crystal & space group & method & result \\
\hline
copper palladium tin selenide Cu$_2$PdSnSe$_4$ & I$\bar{4}$2m, #121 & r2SCAN meta-GGA & average Cu Bader charge 0.45 e; average Pd Bader charge 0.12 e; average Sn Bader charge 1.14 e; average Se Bader charge -0.54 e \\
LaMg16Al12 & R3m & r2SCAN meta-GGA & average La Bader charge 0.82 e; average Mg Bader charge 1.34 e; average Al Bader charge -1.86 e \\
Ba2AlBi2 & Ibam & r2SCAN+rVV10 & average Ba Bader charge 1.23 e; average Al Bader charge 0.66 e; average Bi Bader charge -1.56 e \\
strontium holmium rhenium oxide Sr$_2$HoReO$_6$ & Fm$\bar{3}$m, #225 & r2SCAN meta-GGA & average Sr Bader charge 1.64 e; average Ho Bader charge 2.13 e; average Re Bader charge 2.60 e; average O Bader charge -1.34 e \\
yttrium monoxide (YO) & Fddd, #70 & r2SCAN meta-GGA & average Y Bader charge 1.53 e; average O Bader charge -1.53 e \\
Ba$_2$Pd$_4$PtBi$_3$ intermetallic & P$\bar{4}$m2, #115 & r2SCAN+rVV10 & average Ba Bader charge 1.29 e; average Pd Bader charge -0.51 e; average Pt Bader charge -0.70 e; average Bi Bader charge 0.06 e \\
Hf$_3$CoRh$_2$ intermetallic & P4/mmm, #123 & r2SCAN meta-GGA & average Hf Bader charge 1.52 e; average Co Bader charge -1.27 e; average Rh Bader charge -1.65 e \\
Y$_2$CoNi intermetallic & P2$_1$/m, #11 & r2SCAN meta-GGA & average Y Bader charge 1.48 e; average Co Bader charge -1.44 e; average Ni Bader charge -1.52 e \\
C$_{17}$H$_{15}$NO$_3$ & P$\bar{1}$, #2 & r2SCAN+rVV10 & average C Bader charge 0.13 e; average H Bader charge 0.11 e; average O Bader charge -1.05 e; average N Bader charge -0.71 e \\
K2Pd2NpS4 & C2/m & r2SCAN meta-GGA & average K Bader charge 0.82 e; average Pd Bader charge 0.15 e; average Np Bader charge 1.96 e; average S Bader charge -0.97 e \\
CoNi$_9$Zn$_2$ intermetallic & P4/mmm, #123 & r2SCAN meta-GGA & average Co Bader charge 0.25 e; average Ni Bader charge -0.10 e; average Zn Bader charge 0.31 e \\
Y3Mg3IrCuGa & P-6 & r2SCAN meta-GGA & average Y Bader charge 1.54 e; average Mg Bader charge 1.33 e; average Ir Bader charge -3.28 e; average Cu Bader charge -2.99 e; average Ga Bader charge -2.34 e \\
zirconium titanium nickel arsenide Zr$_2$TiNi$_4$As$_4$ & Pm, #6 & r2SCAN meta-GGA & average Zr Bader charge 1.64 e; average Ti Bader charge 1.40 e; average Ni Bader charge -0.19 e; average As Bader charge -0.98 e \\
SrPd$_3$Au$_9$ intermetallic & C2/m, #12 & r2SCAN meta-GGA & average Sr Bader charge 1.51 e; average Pd Bader charge -0.02 e; average Au Bader charge -0.16 e \\
Ca4AgInN2 & Amm2 & r2SCAN meta-GGA & average Ca Bader charge 1.38 e; average Ag Bader charge -0.83 e; average In Bader charge -0.66 e; average N Bader charge -2.01 e \\
6H-strontium manganite & - & r2SCAN+U & average Sr Bader charge 1.64 e; average Mn Bader charge 1.99 e; average O Bader charge -1.21 e \\
TiRhGa$_2$ intermetallic & Cmcm, #63 & r2SCAN meta-GGA & average Ti Bader charge 1.42 e; average Rh Bader charge -1.31 e; average Ga Bader charge -0.06 e \\
FrBrCl$_3$ & P1, #1 & r2SCAN+rVV10 & average Fr Bader charge 0.90 e; average Br Bader charge 0.12 e; average Cl Bader charge -0.34 e \\
Sn$_3$SbAs$_4$ & Cmmm, #65 & r2SCAN meta-GGA & average Sn Bader charge 0.73 e; average Sb Bader charge 0.53 e; average As Bader charge -0.68 e \\
CoSn6Sb & C2/m & r2SCAN meta-GGA & average Co Bader charge -0.56 e; average Sn Bader charge 0.17 e; average Sb Bader charge -0.44 e \\
Hf$_3$GeN$_2$ & P6$_3$/mmc, #194 & r2SCAN meta-GGA & average Hf Bader charge 1.71 e; average Ge Bader charge -1.16 e; average N Bader charge -1.98 e \\
magnesium bismuth hydride Mg$_2$BiH & Pnma, #62 & r2SCAN meta-GGA & average Mg Bader charge 1.59 e; average Bi Bader charge -2.23 e; average H Bader charge -0.95 e \\
La2Rh3CuP4 & P-4m2 & r2SCAN meta-GGA & average La Bader charge 1.60 e; average Rh Bader charge -0.41 e; average Cu Bader charge 0.18 e; average P Bader charge -0.54 e \\
NbO$_2$I & Pnma, #62 & r2SCAN+rVV10 & average Nb Bader charge 2.68 e; average O Bader charge -1.14 e; average I Bader charge -0.41 e \\
Rh$_2$TiAl intermetallic & I4/mmm, #139 & r2SCAN meta-GGA & average Rh Bader charge -1.66 e; average Ti Bader charge 1.53 e; average Al Bader charge 1.78 e \\
CaMo(BO$_3$)$_2$ & C2/c, #15 & r2SCAN+U & average Ca Bader charge 1.65 e; average Mo Bader charge 2.46 e; average B Bader charge 2.42 e; average O Bader charge -1.49 e \\
Sc$_2$MnPd$_5$ intermetallic & Pbam, #55 & r2SCAN meta-GGA & average Sc Bader charge 1.64 e; average Mn Bader charge 0.72 e; average Pd Bader charge -0.80 e \\
Ba$_3$MgZn intermetallic & Cmcm, #63 & r2SCAN meta-GGA & average Ba Bader charge 0.81 e; average Mg Bader charge -1.06 e; average Zn Bader charge -1.37 e \\
La2YZrAs4 & P2/m & r2SCAN+rVV10 & average La Bader charge 1.59 e; average Y Bader charge 1.78 e; average Zr Bader charge 1.79 e; average As Bader charge -1.69 e \\
gold bismuth selenide AuBi$_2$Se & R$\bar{3}$m, #166 & r2SCAN+rVV10 & average Au Bader charge -0.77 e; average Bi Bader charge 0.73 e; average Se Bader charge -0.70 e \\
thallium magnesium manganese chloride TlMgMnCl$_6$ & P$\bar{3}$, #147 & r2SCAN+U+rVV10 & average Tl Bader charge 1.09 e; average Mg Bader charge 1.74 e; average Mn Bader charge 1.46 e; average Cl Bader charge -0.72 e \\
Ba4Y2Cu5PdO14 & Pmmm & r2SCAN+U & average Ba Bader charge 1.56 e; average Y Bader charge 2.25 e; average Cu Bader charge 1.11 e; average Pd Bader charge 0.99 e; average O Bader charge -1.23 e \\